Simulation summary

1. monoclinic InGaZnO4 (P2/m, #10), pair made of the H interstitial and the F interstitial, with its cations ordered, net spin 1 μB at charge +1 and 0 μB at charge 0: DD-r2SCAN (remark: the same atoms are lower as another defect; such barriers missed their lab check, and real ones can be far lower) classical barrier for electron capture at charge state +1 (configuration-coordinate diagram) 0.32 eV, Marcus-theory energy barrier to electron capture, initial charge +1 0.48 eV, classical activation energy for hole capture at charge 0, from the CC diagram 0.00 eV, activation barrier for capture of a hole at charge 0, Marcus model 0.01 eV
2. monoclinic ZrO2, substitutional Re on the Zr site, net spin 0 μB at charge -3 and 1 μB at charge -4, in a metastable form at charge -3: r²SCAN (remark: one charge is never the lowest (negative U); a lower electronic state was found; such barriers missed their lab check, and real ones can be far lower) classical barrier for electron capture at charge state -3 (configuration-coordinate diagram) 0.00 eV, Marcus-theory energy barrier to electron capture, initial charge -3 0.00 eV